Computed values

compound & system & method & remark & Mo 3d5/2 core-level binding energy relative to EF (calibrated against one experimental peak) [eV] & Mo 3d5/2 core-level shift with respect to the substrate line [eV] & ΔBE_initial(Mo 3d5/2) vs. substrate peak [eV] & final-state relaxation term in BE(Mo 3d5/2) − BE(substrate Mo 3d5/2) [eV] \\
\hline
clean Mo(110) surface & surface Mo atom (bonded to 10 Mo, and to O of the adsorbate; 0.2 Å above the adsorbate-free surface's top heavy atom; one of 3 alike) beside intact adsorbed Hf(OtBu)4, surface coverage 0.65 nm⁻² & r2SCAN ΔSCF on r2SCAN+rVV10 geometries & its lab check passed, but had no case like this & 227.95 & 0.06 & 0.23 & -0.17 \\